Calculated properties

Compound & Space group & System & Method & Lowest optical-branch frequency at the BZ center (negative for an imaginary mode) [cm⁻¹] \\
\hline
SnS$_2$ (stannic sulfide) & R$\bar{3}$m & on the lattice of ZrS2 & optB88-vdW & 183.8 \\
Ir$_4$Bi$_4$TeSe$_3$ & R3 & - & r²SCAN & 80.33 \\
Hf$_4$RhZn & P4/mmm & +3% biaxial strain in the (001) plane, other dimensions held & MACE-MPA-0 (machine-learned potential) & 54.12 \\
Cu$_2$AlBSe$_4$ & I$\bar{4}$ & - & PET-MAD-S 1.6 (machine-learned potential) & 68.68 \\